Computed values

* BaY4O6 [Cmcm]: DFT-r2SCAN D_calc 5.89 g cm⁻³, E_hull (compound itself excluded from the hull) 194 meV atom⁻¹, atomization energy per atom 6.56 eV per atom, DOS(E_F) 0.24 per eV per atom
* rhombohedral Li3Mg4Ga [R-3m, rhombohedral]: DFT-r2SCAN D_calc 2.05 g cm⁻³, E_hull (compound itself excluded from the hull) 28 meV atom⁻¹, DOS(E_F) 0.27 per eV per atom
* Ba8MgZn7As8F8 [I-4m2]: r²SCANh D_calc 5.60 g cm⁻³, E_hull (compound itself excluded from the hull) -1 meV atom⁻¹
* Ag8Hg3Ge4OsTe8S8 [C2]: r²SCAN+rVV10 D_calc 6.36 g cm⁻³, E_hull (compound itself excluded from the hull) 131 meV atom⁻¹, atomization energy per atom 3.13 eV per atom, DOS(E_F) 0.18 per eV per atom
* triclinic AsTeS2 [P1, triclinic]: DFT-r2SCAN D_calc 3.49 g cm⁻³, E_hull (compound itself excluded from the hull) 49 meV atom⁻¹
* tetragonal PbBe35(CN2)36 [I-42m, tetragonal]: DFT-r2SCAN D_calc 2.34 g cm⁻³, E_hull (compound itself excluded from the hull) 67 meV atom⁻¹, atomization energy per atom 5.74 eV per atom
* B1 CaSe: DFT-r2SCAN D_calc 3.78 g cm⁻³, E_hull (compound itself excluded from the hull) -388 meV atom⁻¹, atomization energy per atom 4.63 eV per atom [experiment: density = 3.82 g/cm³, cohesive energy = 185 kcal/mol (six-coordinate structure)]
* Y16PdAl15O48 [P-1]: DFT-PBEsol D_calc 5.47 g cm⁻³, E_hull (compound itself excluded from the hull) 20 meV atom⁻¹
* orthorhombic Pr2GaTe [Cmcm, orthorhombic]: DFT-r2SCAN D_calc 6.60 g cm⁻³, E_hull (compound itself excluded from the hull) 22 meV atom⁻¹, DOS(E_F) 0.53 per eV per atom
* rhombohedral Sc8N5 [R-3m, rhombohedral]: DFT-r2SCAN D_calc 3.77 g cm⁻³, E_hull (compound itself excluded from the hull) 28 meV atom⁻¹, atomization energy per atom 5.99 eV per atom, DOS(E_F) 0.48 per eV per atom
* S4N2 [P42nm]: r²SCAN+rVV10 D_calc 2.23 g cm⁻³, E_hull (compound itself excluded from the hull) 439 meV atom⁻¹, atomization energy per atom 3.23 eV per atom [experiment: S4N2 (phase not stated): density = 2.21 g/cm³]
* tetragonal LiFe47Ge16 [I4/mmm, tetragonal]: DFT-r2SCAN D_calc 7.99 g cm⁻³, E_hull (compound itself excluded from the hull) 12 meV atom⁻¹, atomization energy per atom 4.49 eV per atom, DOS(E_F) 0.38 per eV per atom